Simulation summary

Y2Zr2BiSb (Cmcm); r2SCAN; cell volume per atom: 26.0 Å³/atom
La₃Pd₄Zn₄ (C2/m, monoclinic), Pd-site Pt (next to 3 La and 6 Zn), 1 in 12; vdW-DF-cx (remark: doubtful: it includes the strain energy of another functional's geometry); ΔE_sub: -0.44 eV
BaFeO6I (P312), neutral Ba interstitial, 27-atom cell; r2SCAN (remark: not the ground state); total magnetic moment per cell: 13 μB; highest spin magnetic moment among all atomic sites: 3.901 μB
Nb5Fe (Cmmm), (100) surface, 4.5 Å film; MS-B86bl; net spin moment: 0.02 μ_B/atom
AlB₃Ga₃N₇ (R3m, rhombohedral); SevenNet-0 (machine-learned potential); bulk modulus: 243 GPa
Ag₄Au (110) surface (I4/m, tetragonal), 4.5 Å film; r2SCAN; surface formation energy: 1.08 J/m^2
PtSnTe (100) surface (Pca2₁, orthorhombic), 9.7 Å film; PBEsol; surface formation energy: 0.90 J/m^2
BiInSn (112̄0) surface (P3m1, trigonal), 8.5 Å film; r2SCAN; mean NN distance: 3.079 Å; extent of the slab's atomic coordinates along the surface normal: 6.841 Å; minimum interatomic distance: 3.013 Å
Cu₂Ni (101̄0) surface (P3̄m1, trigonal), 10.8 Å film; LDA (remark: doubtful: it includes the strain energy of another functional's geometry); surface formation energy: 2.35 J/m^2
Ca₂Ga₄Pt₃Rh (P4̄m2, tetragonal), neutral C at an interstitial site, 30-atom cell; r2SCAN+D3(BJ); DOS within ~0.4 eV of EF: 0.429 states/eV per atom
Rb5AgAs2 (R-3m); PBEsol; bulk modulus: 17 GPa
Al₄LaSc₅ (P4/mmm, tetragonal), La-site Sr, 1 in 4; HSE06; DOS within ~0.4 eV of EF: 0.480 states/eV per atom
Cd₈S₇Se (P3m1, trigonal), neutral Se on the S site (site 1 of 7), 48-atom cell; HSE06; calculated maximum gap around the Fermi energy: 1.799 eV; calculated energy separation between the highest filled and lowest empty states: 1.799 eV
Sc2SnGeSb2Te8 (Pm); r2SCAN+rVV10; cell volume per atom: 30.7 Å³/atom
CGaMnMo (112̄0) surface (P3̄m1, trigonal), 5.9 Å film; HSE06; DOS within ~0.2 eV of EF: 0.314 states/eV per atom; spin polarization near the Fermi level: 1.23 %; highest spin magnetic moment among all atomic sites: 3.521 μB
γ2-Al₈Mn₅ (R3m, rhombohedral), Mn-site Hf (next to 3 Al and 9 Mn), 1 in 10; HSE06; DOS within ~0.4 eV of EF: 0.415 states/eV per atom; spin polarization near the Fermi level: -26.12 %; total magnetic moment per cell: 30.36 μB; highest spin magnetic moment among all atomic sites: 3.874 μB
HfNiPt₂ (P4/mmm, tetragonal); r2SCAN+rVV10; DOS within ~0.4 eV of EF: 0.242 states/eV per atom
elpasolite AlF₆NaRb₂, Al-site vanadium, 1 in 4; DD-PBE0 (remark: doubtful); calculated maximum gap around the Fermi energy: 8.066 eV
ScHfAu4 (C2/m), (010) surface, 5.3 Å film; r2SCAN; surface formation energy: 1.88 J/m^2
GaMgNiSr (R3m, rhombohedral), neutral Ga on the Ni site, 32-atom cell, from the pure elements; r2SCAN+rVV10; defect formation enthalpy ΔHf: -0.36 eV
BaPdZnSb2 (P4/nmm), (110) surface, 9.5 Å film; HSE03+SOC (remark: doubtful: it includes the strain energy of another functional's geometry); surface formation energy: 0.59 J/m^2
Ba₃Ge₂In₂ (100) surface (Immm, orthorhombic), 11.2 Å film; r2SCAN+SOC; electron work function: 3.15 eV
MnNi3Ga2 (P-3m1); PET-OMat-S (machine-learned potential); cell volume per atom: 12.2 Å³/atom
C₃Mo₂Nb₂ (C2/m, monoclinic), Nb-site Ti, 1 in 8; r2SCAN+SOC; DOS within ~0.4 eV of EF: 0.397 states/eV per atom